Crystal & expt. & Functional & Valence offset (film less substrate) [eV] & Conduction offset (film less substrate) [eV] \\
\hline
cubic SiC$_{2}$N$_{4}$(110) on tetragonal CuInS$_{2}$(110) & - & r2SCAN+rVV10 with HSE06 band edges & -2.43 & 1.95 \\
Fm-3m RbCl(100) on Fm-3m NaBr(100) & - & r2SCAN+rVV10 with HSE06 band edges & -0.612 & 0.343 \\
rock-salt MgO(100) on hexagonal CdS(10$\bar{1}$0) & - & r2SCAN+rVV10 with HSE06 band edges & -0.647 & 3.85 \\
trigonal CaI$_{2}$(0001) on hexagonal perovskite Ba$_{5}$Nb$_{4}$O$_{15}$(0001) & - & r2SCAN+rVV10 with HSE06 band edges & -0.610 & -0.432 \\
cubic SrTiO$_{3}$(100) on tetragonal SrMoO$_{4}$(001) & - & r2SCAN+rVV10 with HSE06 band edges & 2.01 & 0.165 \\
Fm-3m SrS(100) on Pm-3m SrTiO3(110), fit 2 & - & r2SCAN+rVV10 with HSE06 band edges & 1.36 & 1.44 \\
PbFCl-type BaHCl(001) on cubic AlAs(110) & - & r2SCAN+rVV10 with HSE06 band edges & -1.65 & 0.808 \\
cubic InP(110) on cubic CdS(110) & the interface of CdS with InP: conduction band offset 0.56 eV (InP's edge is the higher); the interface of InP with CdS: valence band offset 0.77 eV (InP's edge is the higher, (110) face, crystalline CdS on InP(110), photoemission) & r2SCAN+rVV10 with HSE06 band edges & 0.884 & 0.156 \\